1. zinc-blende GaSb (F-43m): GGA-PBEsol calculated Vickers hardness (empirical relation) 4.684 GPa, longitudinal acoustic velocity (polycrystalline average) 4.080 km s⁻¹, transverse wave speed cT in a polycrystalline solid 2.357 km s⁻¹, Debye temperature (elastic) 255.1 K [measured: Knoop hardness 450 kgf/mm² (300 K), longitudinal speed of sound 4.3 km/s, transverse speed of sound 2.52 km/s, Debye temperature 266 K]